DFT results

With DFT (r2SCAN), we obtain for Cu₂SrO₃ [Cmmm] (remark: without LO-TO splitting) an ω_max(Γ) of 600 cm-1. Calculations on ordered Sn₀.₅Ge₀.₅Se₀.₂₅S₀.₂₅Te₀.₅ [Pm] (-1.5% (001) biaxial strain) with r2SCAN+rVV10 yield a calculated smallest valence-to-conduction band gap at the same k-point of 0.546 eV.